Computed values

With DFT (PBEsol), we obtain for Al$_{3}$PAsSb (Cm, monoclinic) a shortest distance from As to its first shell of neighbours of 2.462 Å and a longest distance from As to its first shell of neighbours of 2.475 Å.
With DFT (PBE), we obtain for FeMnAs$_{2}$O$_{6}$ (Cm, monoclinic) a shortest distance from As to its first shell of neighbours of 1.841 Å and a longest distance from As to its first shell of neighbours of 1.872 Å.